Crystal & Functional & Remark & Thermodynamic energy threshold E_thr at 0 K [eV] \\
\hline
gas-phase DI channel e⁻ + RuCl3(OH) → 2e⁻ + RuCl2(OH)⁺ + Cl & CCSD(T)//ωB97X-D3(BJ) & not checked against measurements; some of this molecule's thresholds have a large triples correction & 11.66 \\
electron ionization of gaseous CoI with loss of a neutral iodine atom to leave Co⁺ + 2e⁻ & ωB97M-V//ωB97X-D3(BJ) & not checked against measurements; includes a large, rough spin-orbit shift & 10.18 \\
ionizing electron–FeI(CO) collision in the gas phase that yields the FeI cation, a neutral CO fragment and 2 free electrons & PBE0-D3(BJ)//ωB97X-D3(BJ) & not checked against measurements & 9.43 \\
gas-phase ion-pair formation e⁻ + BH(NMe2) → BH⁻ + NMe2⁺ + e⁻ & PBE0-D3(BJ)//ωB97X-D3(BJ) & not checked against measurements; a ground state's spin is unsure; the ion is taken intact, though it has a lower isomer & 13.20 \\
gas-phase reaction e + SiH2(NH2) → NH2⁺ + SiH2 + 2e & r2SCAN-D4//ωB97X-D3(BJ) & not checked against measurements & 14.72 \\
dissociative attachment process e + HfCl2(NH2) → Cl + HfCl(NH2)⁻ in the gas phase & PBE0-D3(BJ)//ωB97X-D3(BJ) & not checked against measurements & 4.60 \\
dissociative (e,2e) reaction of gas-phase GeH3(OH) leading to neutral GeH2(OH) and the H⁺ ion & r2SCAN-D4//ωB97X-D3(BJ) & not checked against measurements & 16.98 \\
gas-phase dissociative electron attachment e⁻ + SiH(OMe)2 → Si(OMe)2 + H⁻ & r2SCAN-D4//ωB97X-D3(BJ) & not checked against measurements & 1.24 \\